First-principles data

crystal  space group  system  method  remark  result
trigonal Ag8CuIn3  No. 156  Ag_Cu⁰ defect, supercell of 48 atoms  GGA-PBEsol  doubtful  density of states N(E) averaged over approximately EF ± 0.4 eV 0.281 states/eV per atom
tetragonal Ir2RhAl3  No. 123  Al_Ir⁰ defect, supercell of 24 atoms  vdW-DF  -  density of states N(E) averaged over approximately EF ± 0.4 eV 0.353 states/eV per atom
hexagonal Th5Pb3  No. 193  Zr_Th defect (8-fold site), on 1 of 20 sublattice sites  r²SCAN  -  density of states N(E) averaged over approximately EF ± 0.4 eV 0.786 states/eV per atom
tetragonal LaYSbO2  No. 107  B_i⁰ defect, supercell of 25 atoms  r2SCAN+SOC  -  density of states N(E) averaged over approximately EF ± 0.4 eV 0.059 states/eV per atom
hexagonal Sc3Rh2In3  No. 189  Al_In defect, on 1 of 9 sublattice sites  GGA-PBEsol  -  density of states N(E) averaged over approximately EF ± 0.4 eV 0.626 states/eV per atom
cubic MgNi2  No. 227  -  TM  -  density of states N(E) averaged over approximately EF ± 0.4 eV 0.904 states/eV per atom
orthorhombic Zr5Si2As  No. 69  W_Zr defect (4-fold site), on 1 of 20 sublattice sites  GGA-PBEsol  -  density of states N(E) averaged over approximately EF ± 0.4 eV 0.741 states/eV per atom
orthorhombic VRuCoNi  No. 47  Co_Ru⁰ defect, supercell of 32 atoms  GGA-PBEsol  -  density of states N(E) averaged over approximately EF ± 0.4 eV 0.952 states/eV per atom; spin polarisation near the Fermi level -5.86 %; total spin moment ms of the cell 5.581 μ_B; highest spin moment of any atom 0.761 μ_B
tetragonal CrCo5As  No. 123  -  GGA-PBEsol  -  density of states N(E) averaged over approximately EF ± 0.4 eV 1.039 states/eV per atom; spin polarisation near the Fermi level -18.89 %; highest spin moment of any atom 0.704 μ_B
tetragonal Hf4GeSi  No. 124  Ti_Hf defect, on 1 of 16 sublattice sites  r²SCAN  -  density of states N(E) averaged over approximately EF ± 0.4 eV 0.411 states/eV per atom
orthorhombic FePt6Ni5  No. 65  -  GGA-PBEsol  -  density of states N(E) averaged over approximately EF ± 0.4 eV 1.274 states/eV per atom; spin polarisation near the Fermi level -28.17 %; highest spin moment of any atom 3.054 μ_B
monoclinic Y2GaSnGe  No. 8  -  LDA  -  density of states N(E) averaged over approximately EF ± 0.4 eV 0.495 states/eV per atom
orthorhombic TiWCoPt  No. 47  -  LDA  -  density of states N(E) averaged over approximately EF ± 0.4 eV 0.914 states/eV per atom
orthorhombic SrCuO2  -  Cd_Cu defect, on 1 of 8 sublattice sites  r²SCAN  -  density of states N(E) averaged over approximately EF ± 0.4 eV 0.214 states/eV per atom
tetragonal Hf2ZrInC  No. 123  H_i⁰ defect, supercell of 30 atoms  GGA-PBEsol  -  density of states N(E) averaged over approximately EF ± 0.4 eV 0.487 states/eV per atom
Hf3Zr2V3N8  R3m  O substituting for N (site 5 of 8), 4.17% O  GGA-PBEsol  doubtful  density of states N(E) averaged over approximately EF ± 0.4 eV 0.488 states/eV per atom; spin polarisation near the Fermi level 5.78 %; total spin moment ms of the cell 0.789 μ_B; highest spin moment of any atom 0.877 μ_B